First-principles data

When defect zinc-blende Si3P4 is calculated with r2SCAN, the volume is 19 A^3/atom.

When cubic AgAlCr4Se8 (space group F-43m) is calculated with r2SCAN, the bulk modulus is 76 GPa.

When the monoclinic Pd5Te(023) surface (space group C2/m) is calculated with r2SCAN, the specific surface energy is 1.1 J/m².

When the orthorhombic PtSi(101) surface (space group Pnma) is calculated with r2SCAN, the non-dissociative H2S adsorption energy with the r2SCAN functional is -0.81 eV.

We ran derived from r2SCAN, and from the RPA on the lowest face (on RPBE's orbitals, with r2SCAN's relaxation) on rhombohedral BiAlO3 and found that its K_Ic (Griffith, RPA) is 0.563 MPa √m.

When rhombohedral CuAlP2S6 (space group R3) is calculated with HSE06+D3, the calculated VBM–CBM gap is 3.5 eV.

We ran the study of doping limits (r2SCAN, against HSE06's band edges) on orthorhombic BaNd2S4 (space group Pnma) and found that its CBM energy minus n-type Fermi-level pinning energy is -0.69 eV and its E_pin(p-type) − E_VBM is 0.31 eV.

When trigonal HfZr2Fe9 (space group P3m1) is calculated with r2SCAN, the formation energy per atom is -0.2 eV atom⁻¹.

When C40 CrSi2 (space group P6222) is calculated with G₀W₀@r2SCAN, the calculated direct–fundamental quasiparticle gap difference (G₀W₀, electron–hole interaction neglected) is 0.22 eV.

When the point defect B_{i} in rhombohedral Hf2CN (space group R-3m) is calculated with r2SCAN (remark: with one N atom pushed out of its site), the effective volume of one added boron atom is 14.0 Å³.

When the (40-1) surface of NbW4 (space group C2/m) is calculated with r2SCAN (remark: on (40−1), O next to Nb and W, H to W), the DFT-r2SCAN reaction barrier for H2O dissociation from the adsorbed molecular precursor is 0.47 eV and the TS energy for H2O bond scission calculated with the r2SCAN meta-GGA is -0.359 eV.

We ran r2SCAN on hexagonal LaTa7O19 (space group P-6c2) and found that its hole polaron level depth (ε_pol − E_VBM) is 1.88 eV and its energy gain upon hole self-trapping is 0.693 eV.